initially bare bixbyite Y2O3(111), after adsorbing 3.1 HBr per nm², 1.94 nm² cell; r2SCAN+rVV10 (remark: a rebuilt layer, which a real surface needn't reach); q_Y from Bader analysis before modification, averaged over surface Y that will bond to 1 added Br 2.19 e; final-state mean Bader charge of surface yttrium bonded to 1 added Br 2.21 e; starting mean length of the surviving Y–O back bonds at surface Y to which 1 added Br will be bonded 2.260 angstrom; average length of the unbroken Y–O back bonds after surface modification, for surface Y atoms with 1 added Br attached 2.304 angstrom
Mo3Si (trimolybdenum silicide) (Pm-3n, cubic), Ge_Mo, Δμi ≤ 0 and vacancy E_f ≥ 0 as the only bounds on the rich limits, no limits from other compounds; r²SCAN (remark: not checked against measurements); defect formation energy of dissolved Ge, Mo-rich chemical potentials, bulk Ge reference 2.21 eV; defect formation energy of dissolved Ge, Si-rich chemical potentials, bulk Ge reference 1.77 eV
amorphous In-Ga-O with In:Ga = 3:1, O atom (bonded to 3 In and 1 Ga; 3.27 Å from the defect) at an O vacancy holding two H (charge 0; as two H on metals; the missing O was bonded to 3 In and 1 Ga; nearest metals Ga at 2.1 Å, In at 2.2 Å, In at 2.2 Å, In at 2.3 Å and In at 3.6 Å); r²SCAN (remark: such values missed their lab check; a learned potential made the glass); ¹⁷O quadrupole coupling C_Q (eQV_zz/h) -2.51 MHz; quadrupolar asymmetry parameter ηQ 0.82
VN (vanadium nitride) (P-6m2, hexagonal), Li diffusing by the vacancy mechanism, replacing vanadium, with a vanadium-site vacancy as its partner; optB86b-vdW on r2SCAN geometries (remark: the same calculation in r2SCAN missed its lab check; a structure wasn't relaxed in its final electronic state); Ea for diffusion at constant cv 1.69 eV
beta-gallium oxide, Li_Ga-Vac_O associate, charge 0, on the O site with 3 Ga at 1.84 to 1.94 Å and the Ga site with 4 O at 1.84 to 1.87 Å, atom: Li with 3 O at 1.79 to 1.82 Å, part of the defect; HSE06 ΔSCF on r2SCAN geometries (remark: such values missed their lab check, which had only other elements); Li 1s core-level shift with respect to Li_Ga in the -2 charge state 0.39 eV
amorphous Ga-Zn-O with Ga:Zn = 5:1, O atom (bonded to 3 Ga and 1 Zn at 1.87 to 2.23 Å), quenched structure 7, no defects; LAK on r2SCAN geometries (remark: such values missed their lab check; a learned potential made the glass); ¹⁷O quadrupole coupling C_Q (eQV_zz/h) 3.16 MHz
the gas-phase protolysis Co(CH2CHCH2)(CO)3 + H2O2 → Co(OOH)(CO)3 + CH3CHCH2; ωB97M-V//ωB97X-D3(BJ) (remark: this method missed its lab check on transition metals' reaction enthalpies); 298 K reaction enthalpy 7.7 kJ mol⁻¹; ΔG_rxn (100 °C, 1 bar) -15.8 kJ mol⁻¹; ΔG_rxn (200 °C, 1 bar) -21.8 kJ mol⁻¹; ΔG_rxn (300 °C, 1 bar) -27.9 kJ mol⁻¹; ΔG_rxn (400 °C, 1 bar) -33.9 kJ mol⁻¹
pristine CoSi2(111) terminated by a complete Si–Co–Si triple layer, Cl atom (in Cl5W; bonded to W; Cl-W 2.37 Å) of reacted WCl6 (split into Cl5W (on Co and Si) and Cl (on Si)), adsorbed at an areal density of 0.91/nm²; r2SCAN ΔSCF on r2SCAN+rVV10 geometries (remark: not checked against measurements; other products may be lower); Cl 2p3/2 BE shift, initial-state part (adsorbate-free surface WF added, reference: Cl bonded to W in gas-phase WCl6) -1.20 eV
TiB2 (titanium diboride) (P6/mmm, hexagonal), Ca_Ti; r²SCAN (remark: not checked against measurements; may not be converged with the cell's size); heat of solution of calcium (references: bulk Ca and bulk Ti) 4.08 eV
bare monoclinic-phase ZrO2 (-111) substrate, C atom (in C3H5O2; bonded to 2 O and C) of reacted EtCOOH (split into C3H5O2 (on Zr) and H (on O)), adsorbed at an areal density of 0.75/nm²; PBEsol ΔSCF on r2SCAN+rVV10 geometries (remark: its lab check passed, but had no case like this; other products may be lower; less sure, as electrons probably drifted into a level that the hole pulls down); C 1s core-level binding energy (CLBE, from the surface's pre-adsorption vacuum level, aligned to one measured peak) 293.48 eV
TaN (tantalum nitride) (P-62m, hexagonal), Ni_i diffusion; optB86b-vdW on r2SCAN geometries (remark: not checked against measurements; may not be converged with the cell's size); dissolution energy of Ni at the rate-limiting saddle point (reference: bulk nickel) 7.29 eV
CuAl2 (copper dialuminide) (I4/mcm, tetragonal), Si-O pair (Si on Cu's site and interstitial O), θ-phase, 96 lattice sites per supercell, pair distance 3.09 Å, sharing 2 host neighbours, O sitting next to 4 Al atoms; RPBE on rescaled r2SCAN geometries (remark: not checked against measurements; the lone Si has another site of nearly the same energy); binding energy of the complex (positive if association is favoured) -0.004 eV
Ir monomer on Zn(0001); GGA-PBEsol (remark: the same calculation in r2SCAN+rVV10 missed its lab check on barriers; the adatom is metastable, as it's lower once it enters or rearranges the surface; the adatom is partly embedded, or the surface buckles under it); activation energy for adatom hopping along the easiest direction 0.669 eV
Si3N4 on (001) silicon, N atom (bonded to 1 H at 1.02 Å and 2 Si at 1.70 to 1.73 Å; 0.5 Å from the defect's centre; 0.1 Å into the amorphous Si3N4 from the interface) at an N dangling bond (backed by two Si) with added H (charge +2; 0.1 Å into the amorphous Si3N4 from the interface) in a stack; r2SCAN ΔSCF on HSE06 geometries (remark: atoms' shifts narrowly missed their lab check; one small model of the interface; includes a wider rearrangement of the stack); change in the same atom's N 1s binding energy on introducing the defect 0.67 eV
protolytic elimination of CH3CHCH2 from Rh(CH2CHCH2)3 + CH3CH2OH to form Rh(CH2CHCH2)2(CH3CH2O) in the gas phase; ωB97M-V//ωB97X-D3(BJ) (remark: this method missed its lab check on activation energies; the saddle lies below the separated products); ΔH‡(298 K) relative to separated reactants on the singlet surface 50.2 kJ mol⁻¹
Si(001)/SiO2 interface, Si dangling bond (backed by three Si, a centre of the Pb family) near the interface, 0.9 Å into the Si from interface 1, total charge 0, reaction: Si-Cl + H2O → Si-OH + HCl; RPBE (remark: one path at one site in one model; the products have a lower arrangement; not checked against measurements); activation energy of the reverse reaction 0.05 eV; ΔE_rxn 1.56 eV